Calculated properties

Calculations on rhombohedral GeTe(11-20) grown on MgO(100) with r2SCAN+rVV10 yield an interface separation energy of 0.358 J m⁻², a shortest interatomic distance across the interface of 3.20 Å and an interface dipole Δ of 0.141 eV.
With r2SCAN+rVV10, we obtain for monolayer MgCl2 stacked on monolayer GeBi2Te4 an interfacial binding energy (Eb) of 10.2 meV/Å^2, a d_int of 3.56 Å and an interface dipole Δ of -0.118 eV.
Calculations on the Cd(0001)/single-layer WSSe (Se side down) contact with r2SCAN+rVV10 yield an unrelaxed work of separation W_sep of 0.410 J m⁻², an interlayer spacing at the contact of 3.39 Å, a work function Φ of the contact of 3.90 eV and a vacuum level shift on adding the 2D layer of 0.769 eV.
Calculations on BAs(110)/perovskite CaSnO3(001) with r2SCAN+rVV10 with HSE06 band edges yield a valence band step from CaSnO3 to BAs of 4.22 eV and a conduction band step from CaSnO3 to BAs of 1.77 eV.